When PoO<sub>2</sub> in P-3m1 is calculated with r²SCAN+D4, the E<sub>form</sub> is -0.78 eV atom⁻¹. In the lab, PoO2 (cubic, Fm-3m) shows a formation enthalpy of -252 kJ/mol (298.15 K).